Computed values

We ran r2SCAN+SOC on FeNiAs4 (space group P2/m) and found that its magnetocrystalline anisotropy coefficient is 0.084 MJ/m³ and its MAE is 0.049 meV per magnetic atom.
When Rh2FeSn (space group Fm-3m) is calculated with r2SCAN+SOC, the magnetocrystalline anisotropy coefficient is 2.00 MJ/m³ and the MAE is 0.75 meV per magnetic atom.
When CrMnFeAl (space group R3m) is calculated with r2SCAN+SOC, the magnetocrystalline anisotropy coefficient is 0.26 MJ/m³ and the MAE is 0.028 meV per magnetic atom.
When VFe<sub>2</sub>Pd<sub>9</sub> (space group P4/mmm) is calculated with r2SCAN+SOC, the magnetocrystalline anisotropy coefficient is -0.25 MJ/m³ and the MAE is -0.089 meV per magnetic atom.